* a-InGaZnO4, O atom (bonded to 2 In and 1 Ga; to 2 In, 1 Ga and 1 Zn without the defect; 2.59 Å from the defect) at an O vacancy holding one H (charge -1; as H on metal; the missing O was bonded to 1 In, 2 Ga and 1 Zn; nearest metals Zn at 1.8 Å, Ga at 2.2 Å, Ga at 2.4 Å, In at 2.5 Å and Ga at 2.9 Å): HSE06 on r2SCAN geometries (remark: such values missed their lab check; a learned potential made the glass; it may ionize in a larger cell; metals trap two of the electrons, and in HSE06 such forms are almost never as stable as charge +1; includes a lasting rearrangement of the glass) ¹⁷O NMR quadrupolar coupling parameter C_Q 6.12 MHz
* beta-silicon nitride, O dopant on a N site adjacent to a C dopant on a Si site, charge +1, Cs symmetry, local vibrational mode: the 2nd highest of 3: RPBE at r2SCAN's lattice ω_harm 1213 cm^-1
* metal-insulator-metal structure with Pt(111) electrodes and an amorphous HfO2 dielectric, Hf atom (bonded to 6 O at 2.04 to 2.32 Å and 1 Pt at 3.44 Å; 3.3 Å into the amorphous HfO2 from the electrode's outer plane) in a stack: PBEsol ΔSCF on r2SCAN geometries (remark: atoms' shifts narrowly missed their lab check; one small model of the interface; the stack has a lower, rebuilt form; the oxide's binding energies are probably too high) Hf 4f chemical shift with respect to HfF4 vapour (solid's binding energy from the Fermi level, vapour's from the vacuum level) -9.16 eV
* Si substituting for Ni at the coincidence interface of NiAl(110) with Ta-terminated WC-type TaN(0001), one impurity atom per 1.51 nm², near-coincidence match of 13:20 surface cells, in-plane rotation 16.1°, misfit accommodated by straining TaN 1.5% and -0.6%: RPBE (remark: the same calculation in r2SCAN missed its lab check; an idealized interface, with no sites tried inside the TaN; the conductor would break within itself first) Rice-Wang change in work of separation per solute atom, solute on the NiAl fracture surface (negative if embrittling) 0.10 eV
* Al(110) + 4.4 O/nm² (adsorbed on the bare surface), reaction 1/2 O2(g) → O(surface), 0.90 nm² surface cell: r2SCAN+rVV10 (remark: this method missed its lab check; a rebuilt layer, which a real surface needn't reach) integral reaction energy at this coverage, averaged from zero coverage -4.56 eV, coverage-averaged reaction energy, 2.2 nm⁻² → this coverage -4.77 eV
* one K atom on free-standing monolayer h-BN with a six-atom hole (one ring), where it lands, in a periodic sheet of 66 atoms: r2SCAN+rVV10 HOMO level, with the atom-side vacuum level as zero -3.91 eV, LUMO level, with the atom-side vacuum level as zero -2.63 eV
* amorphous Ga2O3, Ga atom (bonded to 4 O; 3.67 Å from the defect) at interstitial H (charge +1; as a hydroxyl; nearest metals Ga at 2.4 Å, Ga at 2.5 Å, Ga at 2.7 Å, Ga at 3.1 Å and Ga at 3.3 Å): LAK on r2SCAN geometries (remark: such values missed their lab check; a learned potential made the glass; includes a lasting rearrangement of the glass; the sign means little, as η is near 1) nuclear quadrupole coupling constant C_Q of ⁷¹Ga 22.7 MHz
* O-site vacancy in the amorphous phase of In2O3, EF at the CBM, referenced to ½O2: r²SCAN (remark: a learned potential made the glass; not checked against measurements) σ(E_f,min + Em,LR) over samples, q = +2 0.24 eV
* amorphous InGaZnO_x (In/Ga/Zn molar ratio 2/1/1), In atom (bonded to 5 O; to 6 O without the defect; 3.39 Å from the defect) at an O vacancy (charge 0; the missing O was bonded to 3 In and 1 Ga; nearest metals In at 1.8 Å, Ga at 1.9 Å, In at 2.6 Å, In at 3.4 Å and In at 3.6 Å): LAK on r2SCAN geometries (remark: such values missed their lab check, which had only other elements; a learned potential made the glass) ¹¹⁵In nuclear quadrupole coupling constant (C_Q) -303 MHz
* methylated amorphous SiO2 (a model of SiOCH), with 2.8 Si-CH3 and 1.4 OH per nm², reaction Hhfac → hfac* + H* (by O-H scission, opening one of the surface's Si-O bonds; Hhfac = hexafluoroacetylacetone (enol)), 1.45 nm² cell: rev-vdW-DF2//r2SCAN+rVV10 (remark: r2SCAN+rVV10 missed its lab check on barriers; one patch of a glass that a learned potential made; the slab may have a lower form) activation energy Ea referenced to the adsorbed state 1.73 eV, TS energy relative to separated reactants 0.99 eV
* gas-phase dissociative electron attachment e⁻ + SiMe2F(NHSiMe3) → SiMe2F⁻ + NHSiMe3: B2GP-PLYP-D3(BJ)//ωB97X-D3(BJ) (remark: not checked against measurements) 0 K thermochemical threshold energy 4.09 eV
* bare cobalt(0001), reaction [C5H14NSi]* + CoCp2 → C5H5* + [C5H14NSi]Co(C5H5)* (CoCp2 = bis(cyclopentadienyl)cobalt) at a full inhibitor layer of (dimethylamino)trimethylsilane (bound by SiMe3(NMe2) → SiC5H14N* + ½ H2; 2.0 per nm²), 1.47 nm² slab cell, gas phase at 10 Pa: transition-state theory on optB88-vdW//r2SCAN+rVV10 (remark: not checked against measurements; from a constrained structure, not a true saddle; its electronic state is in doubt; the final products' energy is unknown; with estimated vibrations) log10 of the site-normalised net rate (s⁻¹) at 150 °C, parallel reactions not considered -22.9, log10 of the site-normalised net rate (s⁻¹) at 250 °C, parallel reactions not considered -18.8, log10 of the site-normalised net rate (s⁻¹) at 350 °C, parallel reactions not considered -15.9